Computed values

Crystal & Symmetry & Case & Theory & Average Hubbard interaction ⟨U⟩ by the linear-response (LR) method at the r2SCAN level [eV] & Mean linear-response V (metal–ligand, r2SCAN) [eV] \\
\hline
LiScTe2 & P-3m1 & element: Sc & r2SCAN+U+V & 4.15 & 0.17 \\
orthorhombic thallium cobalt trichloride (TlCoCl3) & Pnma & element: Co & r2SCAN+U+V & 6.13 & 0.31 \\
rhombohedral chromic fluoride (CrF3) & R-3c & element: Cr & r2SCAN+U+V & 5.60 & 1.31 \\
trigonal NiMnI2 & P3m1 & element: Mn & r2SCAN+U+V & 3.60 & -0.01 \\
tetragonal KCoO2 & I-42d & element: Co & r2SCAN+U+V & 6.35 & 1.49 \\
KMn2AsS & Cmcm & element: Mn & r2SCAN+U+V & 4.91 & 0.09 \\
PdCrF6 & P-1 & element: Cr & r2SCAN+U+V & 6.11 & 1.50 \\
monoclinic ordered MnI1.5Cl0.5 & C2 & element: Mn & r2SCAN+U+V & 3.84 & -0.31 \\
NiF3 & R-3 & element: Ni & r2SCAN+U+V & 9.05 & 1.46 \\
Li2MnN2 & I-4 & element: Mn & r2SCAN+U+V & 6.61 & 1.14 \\
orthorhombic NaMnF5 & Immm & element: Mn & r2SCAN+U+V & 5.14 & 1.25 \\
rhombohedral LiV2F6 & R3 & element: V & r2SCAN+U+V & 5.66 & 1.35 \\
RbMnI3 & Imma & element: Mn & r2SCAN+U+V & 3.94 & -0.17 \\
hexagonal caesium nickel bromide (CsNiBr3) & P63/mmc & element: Ni & r2SCAN+U+V & 4.36 & -0.19 \\
tetragonal LiVN2F4 & I-4 & element: V & r2SCAN+U+V & 6.29 & 1.83 \\
orthorhombic CoIBr & I212121 & element: Co & r2SCAN+U+V & 4.31 & -0.32 \\